Calculated properties

[PET-MAD, by classical dynamics] TaW7 in Im-3m, temperature: 1600: mean linear thermal expansion from 300 K to 1600 K in dynamics under a universal potential = 6.0 10⁻⁶/K
[PET-MAD, by classical dynamics] C2HfMo in R3m, temperature: 1600: mean linear thermal expansion from 300 K to 1600 K in dynamics under a universal potential = 6.5 10⁻⁶/K
[PET-MAD, by classical dynamics] SrLaNi8B2 in P6/mmm, temperature: 1600: mean linear thermal expansion from 300 K to 1600 K in dynamics under a universal potential = 14.0 10⁻⁶/K
[PET-MAD, by classical dynamics] Hf3N4Sc in Pm-3m, temperature: 1600: mean linear thermal expansion from 300 K to 1600 K in dynamics under a universal potential = 8.1 10⁻⁶/K